Computed values

According to RPBE//r²SCAN+rVV10, the reaction H(g) → H(surface) on rearranged form of bare C54-TiSi2(001), after adsorbing 5.1 H per nm² (1.57 nm^2 surface supercell) (remark: not checked against measurements) has an average ΔE of reaction over the coverage range from zero to the present coverage of -2.32 eV. According to r²SCAN+rVV10, the reaction O-Zr(NMe2)3* → O-Zr(NMe2)(NMeCH2)* + HNMe2 (hydrogen transfer between ligands; following O-H* + Zr(NMe2)4 → O-Zr(NMe2)3* + HNMe2; the grafted Zr is bonded to one O and one OH of the surface) on SiO2(101) surface (α-cristobalite) bearing 4.9 OH/nm² as single silanols (periodic surface cell, 1.63 nm²) has a qB(reacting Zr, TS) of 2.45 e, a qB(reacting C, TS) of -0.03 e, a qB(reacting H, TS) of 0.32 e and a qB(reacting N, TS) of -1.23 e. At the r2SCAN level, Ni at the Σ9 symmetric tilt GB in bcc Mo with boundary plane (114) and tilt axis [1-10] (substitutional at Mo site, 2.37 solute atoms/nm²) shows a nearest-neighbor Ni-Mo distance (shortest) of 2.46 Å, a Bader partial charge on the Ni solute of -0.76 e and a change in grain boundary normal expansion with respect to the clean boundary of -0.18 Å. According to DD-r²SCAN, Si at the Hf position neighboring an O interstitial in hafnium zirconium oxide (HfZrO4) (space group Pc) (ordered alloy, ground-state structure in each charge state) (remark: not checked against measurements) has a lowest eigenvalue of the elastic dipole tensor in charge state -2, with the Fermi level at the VBM (positive for lattice expansion) of -1.4 eV, an intermediate principal value of the elastic dipole tensor (positive = expansive) for charge state -2, Fermi level at the VBM of 5.2 eV and a largest principal value of the elastic dipole tensor in charge state -2 with the Fermi level at the VBM (positive for lattice expansion) of 26.7 eV. At the r²SCAN+rVV10 level, a bilayer of α-In2Se3-type Ga2Se3 (fourfold side down) on α-In2Se3-type Ga2Se3 (fourfold side up) with its upper layer shifted 1/6 of the cell's long diagonal from AcBbA AbBcA stacking (sites lettered from the bottom, anions in capitals, AcBbA BcCaB is at 1/3) (remark: not checked against measurements) shows a relative energy (AcBbA BcCaB stacking taken as zero) of 39.71 meV per unit cell, a vdW gap d_vdW (atomic plane to atomic plane) of 3.571 Å and a potential step ΔV (upper minus lower vacuum) of 5.2 mV. At the PBEsol level, vacancy-compensated Gd-doped Pca2₁ ZrO2, Gd on 6.25% of cation sites and vacancies on 1.56% of O sites ((001) film, +1% biaxial strain, Zr30Gd2O63 SQS cell, homogeneous polarization switching via Pbcm with O crossing the cation planes) (remark: the same calculation in r2SCAN+rVV10 missed its lab check; real films switch at far lower fields) shows an intrinsic coercive field from max. dE/dP along the path, forward switching of 16.0 MV/cm and an intrinsic coercive field from the maximum slope of the switching path, backward of 14.5 MV/cm. According to PBEsol ΔSCF on r²SCAN+rVV10 geometries, a surface Ir atom (bonded to 9 Ir, and to O of the adsorbate; 1.2 Å below the adsorbate-free surface's top heavy atom) beside intact adsorbed MoO2Cl2 on (111) surface of iridium with 25% of its fcc hollows occupied by oxygen in a 2×2 superstructure (surface coverage 0.98 nm⁻²) (remark: its lab check passed, but had no case like this; a bond of the surface opens) has an Ir 4f7/2 binding energy (referenced to the Fermi level, calibrated to one measured line) of 60.92 eV and a ΔBE(Ir 4f7/2) vs. the substrate peak of 0.11 eV. At the RPBE//r²SCAN+rVV10 level, the reaction 1/2 Cl2(g) → Cl(surface) on platinum (110) surface, bare before adsorption, with 18.4 × 10¹⁴ Cl atoms/cm² adsorbed (0.87 nm^2 surface supercell) (remark: r2SCAN+rVV10 missed its lab check; a rebuilt layer, which a real surface needn't reach; its electronic state is in doubt; r2SCAN+rVV10's magnetism here may be an artefact) shows an average ΔE of reaction over the coverage range from zero to the present coverage of -0.75 eV and a mean energy of reaction for raising the coverage from 13.8 per nm² to this value of -0.55 eV.